crystal & symmetry & system & theory & remark & result \\
\hline
gas-phase reaction Al(CH₃O)(CH₃)₂ + CH₃OH → Al(CH₃O)₂(CH₃) + CH₄ & - & - & transition-state theory with Eckart tunneling on ωB97M-V//ωB97X-D3(BJ) & this method missed its lab check on rates; overstated, as the saddle lies below the reactants & log10 P_rxn (per collision, T = 100 °C, high-pressure limit) -3.7; log10 P_rxn (per collision, T = 200 °C, high-pressure limit) -4.1; log10 P_rxn (per collision, T = 300 °C, high-pressure limit) -4.3; log10 P_rxn (per collision, T = 400 °C, high-pressure limit) -4.4 \\
diamond (Fd-3m) with 0.781% of the C atoms replaced by Sb (1.4×10²¹ cm⁻³) & - & non-SOC calculation, ordered array of neutral impurities, host at its undoped r2SCAN lattice constants & LAK on r2SCAN geometries & the same calculation in HSE06 missed its lab check & E_F − E_VBM 4.808 eV; electron effective mass from the plasma frequency 0.419 m₀; bare free-carrier plasmon energy 2.13 eV \\
amorphous In-Ga-Zn oxide (In:Ga:Zn = 4:2:3) & - & O atom (bonded to 3 In and 1 Ga; 2.76 Å from the defect) at an O vacancy with one H 3.5 Å away (charge -1; as H on metal; the missing O was bonded to 3 In and 1 Zn; the metals nearest to the vacant site are In at 1.9 Å, In at 2.2 Å, In at 2.2 Å, In at 2.4 Å and Zn at 2.9 Å) & r2SCAN & such values missed their lab check; a learned potential made the glass; it may ionize in a larger cell; metals trap two of the electrons, and in HSE06 such forms are almost never as stable as charge +1 & oxygen-17 quadrupolar coupling C_Q 2.05 MHz; quadrupolar asymmetry 0.56 \\
amorphous In-Zn-O with In:Zn = 2:1 & - & Zn atom (bonded to 5 O; 3.58 Å from the defect) at interstitial H (charge -1; as H on metal; nearest metals In at 1.9 Å, In at 1.9 Å, In at 2.5 Å, In at 3.1 Å and In at 3.4 Å) & LAK on r2SCAN geometries & such values missed their lab check; a learned potential made the glass; the structure isn't a minimum in HSE06; usually not the lowest form at this charge; includes a lasting rearrangement of the glass & C_Q (e²qQ/h) of ⁶⁷Zn -17.5 MHz \\
amorphous In-Zn-O with In:Zn = 5:1 & - & O atom (bonded to 4 In; 2.89 Å from the defect) at an O vacancy holding one H (charge +1; as H on metal; the missing O was bonded to 3 In; nearest metals In at 1.9 Å, In at 2.0 Å, In at 2.1 Å, In at 3.6 Å and In at 3.7 Å) & HSE06 on r2SCAN geometries & such values missed their lab check; a learned potential made the glass & oxygen-17 quadrupolar coupling C_Q 5.07 MHz \\
gas-phase dissociation Y(OH)(OEt)2 → Y(OEt)2 + OH & - & - & B2GP-PLYP-D3(BJ)//ωB97X-D3(BJ) & not checked against measurements & BDE at 0 K 5.21 eV \\
α-cristobalite SiO₂(101) with a single-silanol density of 4.9 nm⁻² & - & band of the Si-O stretch of OH bonded to Hf and Si (one mode per cell) at the reacting site before the step O-HfCl3* + tBuOH → O-HfCl2(OtBu)* + HCl (earlier: HfCl4 binds at O-H and loses Cl as HCl), 1.6 nm² supercell & PBEsol & not checked against measurements; less sure, as it couples to atoms that were held; rough, from few k-points & in-plane IR intensity per cell (x + y) 280 km/mol \\
nitrided 4H-SiC(11-20)/SiO₂ stack & - & added C atom (bonded to 1 O at 1.41 Å, 2 N at 1.53 to 1.55 Å and 1 C at 1.58 Å; 0.9 Å into the 4H-SiC from the interface) at C on Si's site (charge 0; 0.9 Å into the 4H-SiC from the interface) in a stack & r2SCAN ΔSCF on HSE06 geometries & atoms' shifts narrowly missed their lab check; one small model of the interface & C 1s core-level shift (CLS) referenced to the average binding energy inside the 4H-SiC with the defect absent 6.06 eV \\
non-crystalline In–Ga–Zn oxide with [In]:[Ga]:[Zn] = 2:1:3 & - & O atom (bonded to 1 In and 3 Zn; 3.29 Å from the defect) at an O vacancy holding one H (charge +1; as H on metal; the missing O was bonded to 1 In, 1 Ga and 2 Zn; nearest metals Zn at 1.8 Å, Zn at 1.9 Å, In at 2.2 Å, Ga at 2.3 Å and Zn at 3.4 Å) & LAK on r2SCAN geometries & such values missed their lab check; a learned potential made the glass & oxygen-17 quadrupolar coupling C_Q -3.08 MHz \\
MgZn7Se8 & F-43m & Be on Zn's site, an ordered alloy, on the 24g site with 4 Se neighbours at a mean 2.46 Å & HSE06 & - & r_min(Be–Se), charge state q = 0 2.26 angstrom; Be off-site displacement, q = 0 0.02 angstrom \\
gas-phase reaction SiH₃N(CH₃)₂ + In(CH₃)₃ → SiH₂(CH₃)(N(CH₃)₂) + InH(CH₃)₂ & - & - & transition-state theory with Eckart tunneling on PW6B95-D3(BJ)//ωB97X-D3(BJ) & not checked against measurements & common logarithm of the high-pressure limiting rate coefficient in cm³ molecule⁻¹ s⁻¹ at 100 °C -28.0; common logarithm of the high-pressure limiting rate coefficient in cm³ molecule⁻¹ s⁻¹ at 200 °C -25.6; common logarithm of the high-pressure limiting rate coefficient in cm³ molecule⁻¹ s⁻¹ at 300 °C -23.9; common logarithm of the high-pressure limiting rate coefficient in cm³ molecule⁻¹ s⁻¹ at 400 °C -22.8 \\
*CH₂CH(CH₂)O + *O → *CH₂CH(CH)O + *OH on Rh(100) & - & - & optB88-vdW//rev-vdW-DF2 & not checked against measurements & reaction energy at infinite separation of the adsorbed species 0.12 eV \\